Simulation summary

r2SCAN gives ScWO4 (C2/m) a magnetization M of 0.0 μB per atom. r²SCAN+rVV10 gives monoclinic GaTe (C2/m) a magnetization M of 0.0 μB per atom. r2SCAN gives Ni7Fe2S8 (R-3m) a magnetization M of 0.0 μB per atom. r²SCAN+rVV10 gives AgMn2InSe4 (I-4) a magnetization M of 0.0 μB per atom. r²SCAN+rVV10 predicts that CuAgAsP3 (P21) has a magnetization M of 0.0 μB per atom. PBEsol predicts that Sc3O4 (Cmmm) has a magnetization M of 0.0 μB per atom. HSE06 predicts that Rb2Pb2O3 (I213) has a magnetization M of 0.0 μB per atom. r²SCAN+U gives LaCuO2 (Pa-3) a magnetization M of 0.0 μB per atom. r²SCAN+rVV10 gives KNaAl2Sb8 (Pm) a magnetization M of 0.0 μB per atom. HSE06+D3 gives Sn2Sb2Te2S3 (P-3m1) a magnetization M of 0.0 μB per atom. r2SCAN predicts that Ni3ZnGaGe (P-6m2) has a magnetization M of 0.0 μB per atom. r2SCAN predicts that LaY2Al9 (R-3m) has a magnetization M of 0.0 μB per atom. HSE06 gives Zn2In3GaO8 (R-3m) a magnetization M of 0.0 μB per atom. r2SCAN predicts that BeGeN2 (P-4m2) has a magnetization M of 0.0 μB per atom. r2SCAN gives CaDy2Ta2WN6 (C2221) (remark: 4f moments left out) a magnetization M of 0.0 μB per atom. r²SCAN+rVV10 predicts that SiS2 (Pna21) has a magnetization M of 0.0 μB per atom. r2SCAN gives TlAuS (Cmcm) a magnetization M of 0.0 μB per atom. r²SCAN+U gives Na2PbNiO4 (P2/c) a magnetization M of 0.0 μB per atom. r²SCAN+rVV10 gives In2SbTe (P4/mmm) a magnetization M of 0.0 μB per atom. r2SCAN gives Sc3BC3 (Cmcm) a magnetization M of 0.0 μB per atom. HSE06 gives BaAg2GeS4 (I-42m) a magnetization M of 0.0 μB per atom. r2SCAN predicts that CoTi4I3 (Amm2) (remark: the magnetic order is undecided) has a magnetization M of 0.4 μB per atom. r²SCAN+U gives CaCo3Ti4O12 (R3) (remark: the magnetic order is undecided) a magnetization M of 0.5 μB per atom. r2SCAN predicts that La4Sn2O (I4/mmm) has a magnetization M of 0.2 μB per atom.